pristine surface of amorphous InGaZnO4, O atom (in ClMoO2; bonded to Mo, and to Ga of the surface) of reacted MoO2Cl2 (split into ClMoO2 (on Ga and O) and Cl (on Zn)), at a coverage of 0.86/nm² / HSE06 ΔSCF on r²SCAN+rVV10 geometries (remark: its lab check passed, but had no case like this; one small patch, and a learned potential made the glass; other products may be lower) / BE(O 1s) relative to E_vac of the surface prior to adsorption (single-line experimental calibration): 538.19 eV / O 1s chemical shift referenced to the substrate's own O 1s line: 2.14 eV
hydroxylated m-HfO2(-111) with terminal and bridging OH coverages of 2.3 and 2.3 nm⁻², surface O atom (bonded to 2 H and Hf; 0.2 Å above the adsorbate-free surface's top heavy atom) beside intact adsorbed MoOCl4, at a coverage of 0.76/nm² / PBEsol ΔSCF on r²SCAN+rVV10 geometries (remark: its lab check passed, but had no case like this; partly dissociated, with a bond stretched by over 18%; a bond of the surface opens) / BE(O 1s) relative to E_vac of the surface prior to adsorption (single-line experimental calibration): 539.19 eV / O 1s chemical shift referenced to the substrate's own O 1s line: 3.84 eV
amorphous SiO2 with 4.1 OH per nm², O atom (in a molecule with no bond to the surface; bonded to H and P; donating an H bond to O) of intact adsorbed BuPO3H2, coverage 0.69 per nm² / r²SCAN ΔSCF on r²SCAN+rVV10 geometries (remark: its lab check passed, but had no case like this; one small patch, and a learned potential made the glass; the surface is metastable, as it has a lower form) / BE(O 1s) relative to E_vac of the surface prior to adsorption (single-line experimental calibration): 538.83 eV / O 1s chemical shift referenced to the substrate's own O 1s line: 0.63 eV / O 1s XPS shift due to initial-state effects, measured from the substrate's own peak: 0.27 eV / core-hole screening contribution to the O 1s BE shift relative to the substrate signal: 0.36 eV
(0001)-oriented α-Al2O3 with its surface hydroxylated to 15.3 bridging OH per nm², surface O atom (bonded to H and 2 Al, and to B of the adsorbate; donating 2 H bonds to O; 0.1 Å above the adsorbate-free surface's top heavy atom) beside intact adsorbed BH3, at a coverage of 0.73/nm² / PBEsol ΔSCF on r²SCAN+rVV10 geometries (remark: its lab check passed, but had no case like this) / BE(O 1s) relative to E_vac of the surface prior to adsorption (single-line experimental calibration): 536.91 eV / O 1s chemical shift referenced to the substrate's own O 1s line: 2.57 eV
uncovered (111) face of In2O3 in its bixbyite form, surface O atom (bonded to In, and to Mo of the adsorbate; 1.1 Å above the adsorbate-free surface's top heavy atom) beside the adsorbed product of the step MoO2Cl2 → MoO2Cl* + Cl*, at a coverage of 0.56/nm² / HSE06 ΔSCF on r²SCAN+rVV10 geometries (remark: its lab check passed, but had no case like this; the product may have lower forms) / BE(O 1s) relative to E_vac of the surface prior to adsorption (single-line experimental calibration): 536.53 eV / O 1s chemical shift referenced to the substrate's own O 1s line: 1.63 eV
Mo(110), with half a layer of O in threefold hollows (2×1), O atom (bonded to S) of intact adsorbed MeSO3H, coverage 0.89 per nm² / PBEsol ΔSCF on r²SCAN+rVV10 geometries (remark: its lab check passed, but had no case like this; at best metastable, as a reacted form is lower) / Fermi-referenced O 1s XPS binding energy calibrated to a single measured peak: 532.22 eV
bare monoclinic ZrO2(-111), O atom (bonded to H and C, and to Zr of the surface; donating an H bond to O) of intact adsorbed hexafluoroacetylacetone (enol), coverage 0.75 per nm² / PBEsol ΔSCF on r²SCAN+rVV10 geometries (remark: its lab check passed, but had no case like this; at best metastable, as a reacted form is lower) / BE(O 1s) relative to E_vac of the surface prior to adsorption (single-line experimental calibration): 538.36 eV / O 1s chemical shift referenced to the substrate's own O 1s line: 3.02 eV
Ru(0001) with one hcp-bound O atom per four top-layer Ru atoms (2×2 periodicity), surface O atom (bonded to Ru, and to C of the adsorbate; 0.9 Å above the adsorbate-free surface's top heavy atom) beside intact adsorbed thiophene, at a coverage of 0.99/nm² / PBEsol ΔSCF on r²SCAN+rVV10 geometries (remark: its lab check passed, but had no case like this; partly dissociated, with a bond stretched by over 18%; a bond of the surface opens) / Fermi-referenced O 1s XPS binding energy calibrated to a single measured peak: 530.43 eV
gaseous dicarbonyl(cyclopentadienyl)cobalt (CoCp(CO)2), O atom (bonded to C; one of 2 alike), in the isolated-molecule limit / RPBE ΔSCF on r²SCAN+rVV10 geometries / oxygen 1s ionisation energy referred to the vacuum level and calibrated against one measured line: 538.86 eV / O 1s binding energy shift relative to O bonded to 2 H in gas-phase H2O: -1.04 eV
bare W(110) surface, O atom (in C5O5W; bonded to C, and to W of the surface) of the adsorbed product of the step W(CO)6 → W(CO)5* + CO*, at a coverage of 0.88/nm² / RPBE ΔSCF on r²SCAN+rVV10 geometries (remark: its lab check passed, but had no case like this; the product may have lower forms) / Fermi-referenced O 1s XPS binding energy calibrated to a single measured peak: 530.81 eV
hydroxylated anatase TiO2(001), with 4.7 terminal OH per nm², surface O atom (bonded to Ti; accepting an H bond from N, accepting 2 H bonds from O; 0.2 Å below the adsorbate-free surface's top heavy atom) beside reacted BuNH2 (turned into C4H12N (with H from the slab, with no bond to the surface)), coverage 0.78 per nm² / r²SCAN ΔSCF on r²SCAN+rVV10 geometries (remark: the real surface's full reconstruction is left out; other products may be lower) / BE(O 1s) relative to E_vac of the surface prior to adsorption (single-line experimental calibration): 535.28 eV / O 1s chemical shift referenced to the substrate's own O 1s line: -0.38 eV / O 1s XPS shift due to initial-state effects, measured from the substrate's own peak: -0.70 eV / core-hole screening contribution to the O 1s BE shift relative to the substrate signal: 0.32 eV
bare TiN(100), O atom (in CHO2; bonded to C, and to Ti of the surface; one of 2 alike) of reacted HCOOH (split into CHO2 (on Ti) and H (on N)), coverage 0.86 per nm² / r²SCAN ΔSCF on r²SCAN+rVV10 geometries (remark: its lab check passed, but had no case like this; other products may be lower) / Fermi-referenced O 1s XPS binding energy calibrated to a single measured peak: 532.24 eV